Computed values

- the gas-phase protolysis Ru(EtCp)(dmpd) + HCOOH → Ru(EtCp)(HCOO) + Hdmpd, Hdmpd: 2,4-dimethyl-1,3-pentadiene, dmpd: 2,4-dimethylpentadienyl: PW6B95-D3(BJ)//ωB97X-D3(BJ) (remark: the same calculation in ωB97M-V missed its lab check on activation energies; the saddle lies below the separated products; part of the path wasn't followed, so the barrier may be higher) H(TS) − H(separated reactants) at 298 K on the singlet (S = 0) surface 68.2 kJ/mol
- SiO₂/Si₀.₇₅Ge₀.₂₅(001) strained to Si, Si atom (bonded to 3 O at 1.64 to 1.66 Å and 1 Si at 2.51 Å; 1.3 Å from the defect's centre; 3.7 Å into the amorphous SiO2 from the interface) at an O vacancy (charge 0; 4.5 Å into the amorphous SiO2 from the interface) in a stack: PBEsol ΔSCF on HSE06 geometries (remark: atoms' shifts narrowly missed their lab check; one small model of the interface; the alloy is an ordered stand-in; a final state kept from drawing electrons into an empty level; the frozen core made Si's shifts 12% too large in test molecules; includes this model's interface dipole) ΔEB(Si 2p) with respect to the mean EB inside the Si₀.₇₅Ge₀.₂₅ without the defect 3.66 eV, ΔE_init(Si 2p) relative to the mean binding energy inside defect-free Si₀.₇₅Ge₀.₂₅ 1.86 eV, contribution of final-state effects to the silicon 2p XPS peak shift from the mean position inside the Si₀.₇₅Ge₀.₂₅ without the defect 1.80 eV
- reaction RuO₃(OH)* + H* → RuO₃* + H₂O* on Al-terminated RuAl(100): rev-vdW-DF2 (remark: this method puts whole depositions too far uphill) reaction energy for separately adsorbed reactants and products 0.98 eV
- the reaction cyclo[CH(Si)CHCHCHCH]* → (Cp)* + Si* on Ni-terminated δ-Ni2Si(100) (axes b < a < c): harmonic transition-state theory on optB88-vdW//rev-vdW-DF2 (remark: the same calculation in rev-vdW-DF2 missed its lab check on barriers) log10 of the forward rate coefficient in s⁻¹ at 200 °C 7.0, log10 of the forward rate coefficient in s⁻¹ at 300 °C 8.2, log10 of the forward rate coefficient in s⁻¹ at 400 °C 9.0